Simulation summary

GdIrPb (space group P-62m) by r²SCAN -> E_f -0.63 eV per atom
CaC2O5 (space group Cc) by r²SCAN -> E_f -1.96 eV per atom
Li5GaSe4 (space group Pm) by HSEsol -> E_f -1.22 eV per atom
Rb2NaAuO2 (space group I4/mmm) by r²SCAN -> E_f -1.07 eV per atom
AgScZrSe4 (space group Imma) by GGA-PBE -> E_f -1.21 eV per atom
beta-V2N by r²SCAN -> E_f -1.09 eV per atom; vs observed: formation enthalpy = -264.5 kJ/mol, or -0.9138 eV/atom (298 K)
Ni4ZnIn (space group Amm2) by r²SCAN -> E_f -0.08 eV per atom
chalcopyrite MgSiP2 by HSE06 -> E_f -0.50 eV per atom
Ti5Nb8 (space group I4/m) by GGA-PBEsol -> E_f 0.04 eV per atom
LiBiS2 (space group R-3m) by r2SCAN+D4 -> E_f -0.87 eV per atom
ZnGa2Se4 (space group P-42m) by r2SCAN+rVV10 -> E_f -0.75 eV per atom
Tl2CuF4 (space group C2/m) by r²SCAN -> E_f -1.90 eV per atom
RbBrO3 (space group R3m) by r2SCAN+rVV10 -> E_f -0.73 eV per atom; vs observed: formation enthalpy = -367.27 kJ/mol, or -0.7613 eV/atom (298 K)
KCrF3 (space group Fmmm) by r2SCAN+U -> E_f -2.84 eV per atom
MgCo2Cl6 (space group Pnnm) by r2SCAN+U+rVV10 -> E_f -1.39 eV per atom
Ba2SrCu3O6 (space group C2/m) by HSE06 -> E_f -1.71 eV per atom
TiCuGe2 (space group P4/nmm) by r2SCAN+rVV10 -> E_f -0.37 eV per atom
LiGdO2 (space group P21/c) by r²SCAN -> E_f -3.01 eV per atom
LuRe2B2C (space group I4/mmm) by r²SCAN -> E_f -0.19 eV per atom
Y2In (space group P63/mmc) by r²SCAN -> E_f -0.49 eV per atom
Sr5La2Mn2O10 (space group R-3m) by r2SCAN+U -> E_f -2.97 eV per atom
Zr4Ru (space group I4/m) by r²SCAN -> E_f -0.27 eV per atom
PtIn4 (space group I41/amd) by GGA-PBE -> E_f -0.24 eV per atom
InSb2S4Cl (space group C2/m) by r2SCAN+rVV10 -> E_f -0.62 eV per atom
MgCuAs (space group P63mc) by r²SCAN -> E_f -0.40 eV per atom
CaRhBe (space group Pnma) by GGA-PBE -> E_f -0.32 eV per atom
LaZr4Zn8 (space group P6/mmm) by r²SCAN -> E_f -0.31 eV per atom
Sr3BrF5 (space group Cmcm) by GGA-PBE -> E_f -3.58 eV per atom
IrTe2Br (space group Cmcm) by optB86b-vdW -> E_f -0.20 eV per atom
CaLaZn2 (space group Fm-3m) by r²SCAN -> E_f -0.32 eV per atom
La6Al2As7 (space group R-3) by GGA-PBE -> E_f -1.29 eV per atom
MgPo (space group F-43m) by r²SCAN -> E_f -0.78 eV per atom